- Q³ α-cristobalite SiO₂(101) surface (4.9 SiOH nm⁻²), band of the rock of CH3 bonded to C (mixed with the wag of CH2 bonded to C and Si; one mode per cell) at the reacting site after the step O-H* + Si(nPr)(OMe)3 → O-Si(nPr)(OMe)2* + MeOH, slab model with a cell area of 1.6 nm²: rev-vdW-DF2 (remark: not checked against measurements; the product may have lower forms) per-cell infrared absorption intensity for light polarized normal to the surface 0.5 km/mol